one-shot HSE06 on r2SCAN+rVV10 orbitals and geometries run on free-standing (111) slab of monoclinic (P21/c) ZrO2 with 6 cation layers, without adsorbed species (remark: this method missed its lab check; the k-mesh can miss a band edge) finished: ionisation energy (from the bulk band edge, mean of both faces) = 7.96 eV
DFT (r2SCAN) run on a-In–Ga–Zn–O with cation ratio In:Ga:Zn = 2:3:1, Ga atom (bonded to 4 O; 2.81 Å from the defect) at an O vacancy holding one H (charge -1; as H on metal; the missing O was bonded to 1 In and 2 Ga; nearest metals Ga at 1.8 Å, Ga at 1.8 Å, In at 2.1 Å, Ga at 3.6 Å and Ga at 3.6 Å) (remark: not checked against measurements; a learned potential made the glass; it may ionize in a larger cell; metals trap two of the electrons, and in HSE06 such forms are almost never as stable as charge +1; without the cell's charged background, about 0.2 eV higher per unit of positive charge; with the core hole its sign may differ) finished: initial-state Ga 1s binding-energy shift (relative to its element's mean in the defect-free film) = -0.16 eV, initial-state Ga 1s binding-energy shift (relative to the same atom without the defect) = 0.04 eV
B2GP-PLYP-D3(BJ)//ωB97X-D3(BJ) run on gaseous ZrEtCl2, name: dichloro(ethyl)zirconium (remark: not checked against measurements) finished: vertical ionization energy = 6.85 eV, adiabatic ionization energy = 6.74 eV, vertical electron affinity = 0.55 eV
harmonic transition-state theory on RPBE//rev-vdW-DF2 run on TiSi2(131) surface step CHCHCHC(ad) → CCHCHC(ad) + H(ad) (Strukturbericht C54, Si/Ti-terminated, cell edges a < b < c) finished: log10 of the forward rate constant in s⁻¹ (200 °C) = 2.7, log10 of the forward rate constant in s⁻¹ (300 °C) = 4.5, log10 of the forward rate constant in s⁻¹ (400 °C) = 5.8, log10 of the backward rate constant in s⁻¹ (300 °C, per site at unit coverages) = 8.8